compound, system, functional, remark, C_Q(⁶⁷Zn) [MHz], quadrupolar asymmetry parameter ηQ
low-density a-InGaZnO4 (ρ = 5.53 g/cm³), "Zn atom (bonded to 4 O at 1.92 to 1.98 Å), quenched, defect-free, sample ID 2", r²SCAN, such values missed their lab check; a learned potential made the glass, -5.3, 0.37